First-principles data

Formula & Case & Method & Remark & Nuclear quadrupole coupling constant C_Q of ⁷¹Ga [MHz] & Quadrupole asymmetry parameter η \\
\hline
amorphous In-Ga-Zn oxide (In:Ga:Zn = 1:3:6) & Ga atom (bonded to 5 O; 2.46 Å from the defect) at interstitial H (charge +1; as a hydroxyl; nearest metals Zn at 2.3 Å, Zn at 2.4 Å, Ga at 2.5 Å, Zn at 2.6 Å and Ga at 2.7 Å) & r²SCAN & such values missed their lab check; a learned potential made the glass & 13.1 & 0.71 \\